Compound & Symmetry & System & Theory & Remark & Result \\
\hline
Sn$_{9}$Si & R3m, no. 160 & - & BLYP & - & N(E) within ~0.2 eV of E$_{F}$ 0.074 states/eV per atom \\
InY$_{3}$Mg$_{2}$ & P-3m1, no. 164 & - & optB86b-vdW & - & N(E) within ~0.2 eV of E$_{F}$ 0.942 states/eV per atom \\
AuAg$_{2}$ & I4/mmm, no. 139 & +2% biaxial strain in the (001) plane & r²SCAN & - & N(E) within ~0.2 eV of E$_{F}$ 0.258 states/eV per atom; average Fermi velocity 12.43 10⁵ m/s; elastic strain energy 2.306 meV atom⁻¹; ⟨σ$_{∥}$⟩ (tension positive) 0.943 GPa \\
GaAlNAs & R3m & - & r²SCAN & - & N(E) within ~0.2 eV of E$_{F}$ 0.100 states/eV per atom \\
Au$_{2}$Nb$_{3}$ & I4/mmm, no. 139 & +1.5% uniaxial strain along [100] & BLYP & - & N(E) within ~0.2 eV of E$_{F}$ 0.749 states/eV per atom; elastic strain energy 1.559 meV atom⁻¹; axial stress under uniaxial loading (tensile positive) 1.776 GPa \\
Rb$_2$NaCaF$_6$ & Fm$\bar{3}$m & at 6 GPa & SCAN+rVV10 & doubtful: a missing or small moment may come from starting with too little spin, or none & N(E) within ~0.2 eV of E$_{F}$ 1.822 states/eV per atom \\
CuAl & Cmcm, no. 63 & on the lattice of SnCu & mBEEF & - & N(E) within ~0.2 eV of E$_{F}$ 0.419 states/eV per atom; average Fermi velocity 10.41 10⁵ m/s \\
AlGa$_{4}$N$_{4}$P & R3m, no. 160 & - & MS-B86bl & - & N(E) within ~0.2 eV of E$_{F}$ 0.069 states/eV per atom \\
ReZrS$_{2}$Te$_{2}$ & P3m1, no. 156 & - & rev-vdW-DF2 & - & N(E) within ~0.2 eV of E$_{F}$ 0.636 states/eV per atom \\
L12-ordered Pt$_{3}$Ni & - & - & LDA & - & N(E) within ~0.2 eV of E$_{F}$ 1.610 states/eV per atom; average Fermi velocity 2.892 10⁵ m/s; maximum site-projected spin moment 0.609 Bohr magnetons \\
PtTa$_{3}$Hf$_{2}$ & R-3m, no. 166 & - & WC & - & N(E) within ~0.2 eV of E$_{F}$ 0.726 states/eV per atom \\
W$_{2}$SiP & P4mm, no. 99 & - & PBEsol+SOC & - & N(E) within ~0.2 eV of E$_{F}$ 0.283 states/eV per atom; average Fermi velocity 5.959 10⁵ m/s \\